Calculated properties

According to transition-state theory on r2SCAN+rVV10 (no better than guessing on published processes), the initial uptake of tricarbonyl(trimethylenemethane)ruthenium with no inhibitor on bare Ru(0001) versus amorphous SiO2 with 4.1 F per nm² (precursor partial pressure 10 Pa) (remark: this method missed its lab check on sticking probabilities; first steps on ideal surfaces, not a film's selectivity; one patch of a glass that a learned potential made; the slab has a lower form; this approach missed its lab check on selectivity; uptake on Ru(0001) may be too high; uptake on fluorinated SiO2 may be too low) has a log10 of the uptake rate on Ru(0001) over that on fluorinated SiO2 (150 °C) of 21.4, a log10 of the uptake rate on Ru(0001) over that on fluorinated SiO2 (250 °C) of 18.0 and a log10 of the uptake rate on Ru(0001) over that on fluorinated SiO2 (350 °C) of 15.7.